DFT (r2SCAN) run on monoclinic HfO2, Mg_{Hf}-La_{Hf} finished: pairing energy (energy cost of separating the pair) for (La_{Hf}-Mg_{Hf})⁻³ formed from La_{Hf}⁻¹ + Mg_{Hf}⁻² = -0.12 eV